First-principles data

compound  symmetry  system  functional  remark  energy of CO2's fragments side by side in RPBE [eV]
CuSn2Sb3 (copper tin antimonide)  Cc  (11-1) slab  RPBE  on the Sb side of (11−1), C next to Cu, O to Sb and Sn  1.21
SrZn11 intermetallic  I4_1/amd  (210) slab  RPBE  on (210), C next to Sr, O to Sr and Zn  0.14
FeCo6In3  P21/m  (10-2) surface  RPBE  on (10−2), C next to Co, O to Co, Fe and In  -0.58
BaPdSn3 intermetallic  I4mm  (112) slab  RPBE  on the Pd side of (112), C next to Pd, O to Ba, Pd and Sn  0.65
FeCo6Zn3 intermetallic  P2_1/m  (10-2) slab  RPBE  on (10−2), C next to Co, O to Co, Fe and Zn  -0.91
ZnIn2SnAs4 (zinc indium tin arsenide)  I-42m  (102) slab  RPBE  on (102), C nearest to Sn, O to As and In  1.70
LaZn11  I41/amd  (210) surface  RPBE  on (210), C next to La, O to La and Zn  -0.40
InSbSe (010) surface  Pm  -  RPBE  on (010), C nearest to In, O to In and Sb  1.60
Na6GaAs3  P-1  (001) surface  RPBE  on (001), C next to Na, O to As and Na  1.15
BaYCuS3 (barium yttrium copper sulfide)  Cmcm  (130) slab  RPBE  on (130), C next to Cu, O to Cu, S and Y  1.87
ZrNiZn4 intermetallic  Pmma  (001) slab  RPBE  on the Ni side of (001), C next to Ni, O to Zr  -2.64
TmNi2Ge2 (thulium nickel germanide)  I4/mmm  (103) slab  RPBE  on (103), C next to Ni, O to Ge and Tm  -1.44
La3Co2TlSn6  Cmmm  (010) surface  RPBE  on the LaTl side of (010), next to La  -1.03
YGa6 intermetallic  P4/nbm  (201) slab  RPBE  on (201), C nearest to Ga, O to Ga and Y  0.21
AgInTe2 (silver indium telluride)  I-42d  (110) slab  RPBE  on (110), C nearest to In, O to In and Te  2.40
Eu2TiO4  I4/mmm  (001) surface  RPBE  on (001), C next to Eu, O to Eu and O  2.88
In5Bi2Te (indium bismuth telluride)  Cm  (001) slab  RPBE  on the In side of (001), C nearest to Te, O to In  1.25
LaGaBi2 intermetallic  P6/mmm  (30-31) slab  RPBE  on (30−31), next to La  -1.02